First-principles data

Task: estimate the HSE06 result for Ag2AuSbSe4 (I-4).
Answer: calculated band gap with SOC 0.00 eV

Q: What does r²SCAN give for K4CuPu3O12 (Im-3m)?
A: The calculated band gap with SOC is 0.00 eV.

Q: What does r²SCAN give for Hf5Rh4Pd (P4/mmm)?
A: The calculated band gap with SOC is 0.00 eV.

Task: estimate the r²SCAN result for CoAu8 (I4/mmm).
Answer: calculated band gap with SOC 0.00 eV